{"formula": "GeSiO4", "sg": "F-43m", "xc": "r²SCAN", "mean atomic volume [Å³ per atom]": 18.7}
{"formula": "Sb2SeTe2", "case": "sheet, +1.5% biaxial strain in its plane", "xc": "PBE+D3(BJ)", "calculated direct band gap [eV]": 0.841}
{"formula": "CdMgGa4O8", "sg": "F-43m", "case": "-2% equibiaxial strain in (001)", "xc": "SevenNet-0 (machine-learned potential)", "mean atomic volume [Å³ per atom]": 11.3}
{"formula": "RuCo2Ni", "sg": "P4/mmm", "xc": "LAK", "magnetization M [μ_B/atom]": 1.56}